Computed values

crystal & space group & case & theory & volume per atom [Å³/atom] \\
\hline
O8SiTiZr2 & I-4m2 & - & SevenNet-l3i5 (machine-learned potential) & 12.0 \\
Ge2SiSn & Fmm2 & (001)-plane biaxial strain: +1% & optB88-vdW & 28.1 \\
O4TiW & Pmn21 & (001)-plane biaxial strain: +1% & PET-OMAD-S (machine-learned potential) & 10.8 \\
AlLi2NiO4 & C2/m & (001)-plane biaxial strain: +0.75% & PBEsol & 8.2 \\
C5NbTa4 & R-3m & - & AM05 & 10.9 \\
AsGa4Sb3 & Cm & (001)-plane biaxial strain: +1% & MACE-MPA-0 (machine-learned potential) & 28.6 \\
HfMoP2 & P-3m1 & - & SCAN & 15.9 \\
FeCoNi2 & Pmm2 & -2.4% biaxial strain in the (100) plane & PBEsol & 10.3 \\